| formula | space group | case | theory | computed band gap [eV] |
|---|---|---|---|---|
| SrPdNiGa5(010) surface | Imm2 | d_slab = 7.1 Å | HSE12s | 0.00 |